orthorhombic CsK2Li3Se3O12 in Imm2, no. 44 by DFT-HSE06 → formation energy -1.44 eV per atom